Computed values

At the r2SCAN meta-GGA level, orthorhombic sodium lithium indium nitride Na<sub>8</sub>Li<sub>16</sub>In<sub>48</sub>N in Fmmm (treated as non-magnetic) shows a formation energy of -0.24 eV/atom.

At the r2SCAN+U level, FeAlO(PO4) in P21/c shows a formation energy of -2.62 eV/atom.